DFT-PBEsol predicts that NaLiSe2 (P3m1, no. 156) (P3m1 ordered phase, 25% dissimilar pairs) has an E_rel (reference: P3m1 ordering, 50% unlike pairs) of 1.152 meV per atom.
DFT-PBE predicts that TiSi3O8 (P-6m2, no. 187) (P-6m2 ordered phase, 30% dissimilar pairs) (remark: doubtful: it includes the strain energy of another functional's geometry) has an E_rel (reference: P3m1 ordering, 50% unlike pairs) of 1.778 meV per atom.